PbCu3Te2Se2 (Fmm2, No. 42) was studied in LDA, where its density of states within about 0.2 eV of the Fermi level equals 0.511 states/eV per atom.
Within HSE06, CoSi2 (Pnnm, No. 58) is found to have a density of states within about 0.2 eV of the Fermi level of 0.209 states/eV per atom.
Pt3Al (Pmmn, No. 59) was studied in OFR2, where its density of states within about 0.2 eV of the Fermi level equals 0.842 states/eV per atom.
Within SG4, Ta5Au (C2/m, No. 12) is found to have a density of states within about 0.2 eV of the Fermi level of 0.802 states/eV per atom.